DFT results

Within PBE, ordered GaSe<sub>0.25</sub>S<sub>0.75</sub> [P3m1, #156] ((0001) plane strained biaxially by +1.5%, remaining dimensions unchanged) is found to have a hole eff. mass (directional harmonic avg.) of 0.328 mₑ.
Within r2SCAN+rVV10, Al<sub>2</sub>GaBAs<sub>4</sub> [P-42m, #111] ((001)-plane biaxial strain: -1.2%) is found to have a hole eff. mass (directional harmonic avg.) of 0.405 mₑ.
yttrium tantalate (YTaO<sub>4</sub>) [P2<sub>1</sub>, #4] (sheared by +3.38% between the [001] and [010] axes) was studied in PBE, where its hole eff. mass (directional harmonic avg.) equals 1.905 mₑ, its E<sub>strain</sub> equals 3.026 meV per atom and its tangential stress equals 2.357 GPa.
YSc3InN5 [Cm] (+3.6% uniaxial strain along [010], other dimensions held) was studied in r2SCAN, where its hole eff. mass (directional harmonic avg.) equals 0.584 mₑ.
Within LDA+U, CrMo<sub>3</sub>O<sub>12</sub> [Pm, #6] is found to have a hole eff. mass (directional harmonic avg.) of 1.614 mₑ.
Within LDA, a freestanding sheet of antimony(III) telluride (Sb<sub>2</sub>Te<sub>3</sub>) (remark: doubtful) is found to have a hole eff. mass (directional harmonic avg.) of 0.568 mₑ.
Within rev-vdW-DF2, PbSnI<sub>4</sub> [R-3m, #166] ((0001)-plane biaxial strain: +1%) is found to have a hole eff. mass (directional harmonic avg.) of 0.884 mₑ, an E<sub>strain</sub> of 0.686 meV per atom and a direction-averaged in-plane stress σ<sub>ip</sub> (positive for tension) of 0.263 GPa.
Within PBE+D3(BJ), Ca2H2ClBr [P4mm] (remark: doubtful) is found to have a hole eff. mass (directional harmonic avg.) of 2.071 mₑ.
Within r2SCAN, SnGeN2 [Ima2] (-2.25% biaxial strain in the (001) plane, other dimensions held) is found to have a hole eff. mass (directional harmonic avg.) of 0.527 mₑ, an E<sub>strain</sub> of 13.53 meV per atom and a direction-averaged in-plane stress σ<sub>ip</sub> (positive for tension) of -6.879 GPa.
Sc<sub>2</sub>BiO<sub>4</sub>Br [P4/mmm, #123] was studied in rev-vdW-DF2, where its hole eff. mass (directional harmonic avg.) equals 1.286 mₑ.
STO (SrTiO<sub>3</sub>) [Amm2, #38] was studied in WC (remark: doubtful), where its hole eff. mass (directional harmonic avg.) equals 1.203 mₑ.
SiGeP<sub>2</sub>O [P2<sub>1</sub>, #4] ((010)-plane biaxial strain: +0.5%) was studied in LAK, where its hole eff. mass (directional harmonic avg.) equals 0.850 mₑ.
Within optB88-vdW, ordered Ga<sub>0.8</sub>Al<sub>0.2</sub>P [R3m, #160] is found to have a hole eff. mass (directional harmonic avg.) of 0.209 mₑ.
LaSnAlTiO<sub>6</sub> [F-43m, #216] was studied in PBEsol (remark: doubtful), where its hole eff. mass (directional harmonic avg.) equals 0.833 mₑ.
Within mBJ, InGaAlN<sub>3</sub> [P3m1, #156] (remark: doubtful) is found to have a hole eff. mass (directional harmonic avg.) of 0.649 mₑ.
BeCd<sub>3</sub>S<sub>2</sub>Se<sub>2</sub> [P3m1, #156] was studied in r2SCAN, where its hole eff. mass (directional harmonic avg.) equals 0.422 mₑ.